First-principles data

A nearest-neighbor H$_\text{i}$–H$_\text{i}$ pair in zinc-blende gallium(III) phosphide was studied in HSE06 (remark: at or just beyond a band edge in HSE06), where its E(0/2+) - E$_{VBM}$ equals 0.00 eV and its E$_{CBM}$ - E(0/2+) equals 2.24 eV.
Within r2SCAN with HSE06 band edges, v$_\text{K}$ in TaNdNaKO$_5$ (space group #129) (remark: further charges may be stable) is found to have a luminescence band width at 300 K for capture of an electron by the defect with charge 0 of 0.81 eV.
Within r2SCAN with HSE06 band edges, O vacancy in Mg2Ti3O8 (space group P63mc) (site 6c at 0.16 0.84 0.27, in the growth that favours it most) (remark: further charges may be stable) is found to have an E$_{form}$ at the VBM (q = +2) of -5.88 eV and an E$_{form}$ at the VBM (q = +1) of -2.50 eV.
A nearest-neighbor Al$_\text{Hf}$–Ti$_\text{Hf}$ pair in ferroelectric orthorhombic hafnia was studied in r2SCAN, where its metastable E(5−/4−) - E$_{VBM}$ equals 5.06 eV.
Within HSE06, Cl$_\text{O}$ in C$_8$H$_8$O$_2$ (space group #14) (on the 4e position, fractional coordinates 0.11, 0.05, 0.87) is found to have an E(0/+) - E$_{VBM}$ of 2.15 eV and an E$_{CBM}$ - E(0/+) of 1.54 eV.
Ta vacancy in Ba2YTaO6 (space group I4/m) (in the growth that favours it most) was studied in r2SCAN with HSE06 band edges (remark: further charges may be stable), where its E$_{form}$ at the VBM (q = +3) equals 1.61 eV, its E$_{form}$ at the VBM (q = +2) equals 3.41 eV, its E$_{form}$ at the VBM (q = +1) equals 5.02 eV, its E$_{form}$ at the VBM (q = 0) equals 6.77 eV, its E$_{form}$ at the VBM (q = -1) equals 8.33 eV and its E$_{form}$ at the VBM (q = -2) equals 10.75 eV.
Within r2SCAN with HSE06 band edges, Al$_\text{Ti}$ in Ti$_2$Sr$_5$N$_6$ (space group #15) (at the allowed chemical potentials that minimize its formation energy) is found to have an E$_{form}$ at the VBM (q = +2) of 1.02 eV, an E$_{form}$ at the VBM (q = 0) of 1.10 eV and an E$_{form}$ at the VBM (q = -1) of 1.75 eV.
Within r2SCAN+rVV10 with HSE06 band edges, Y$_\text{Cd}$ in cadmium sulphide (CdS) (space group #186) (2b position, fractional coordinates 1/3, 2/3, 0.17) is found to have an E(0/+) - E$_{VBM}$ of 2.14 eV and an E$_{CBM}$ - E(0/+) of 0.03 eV.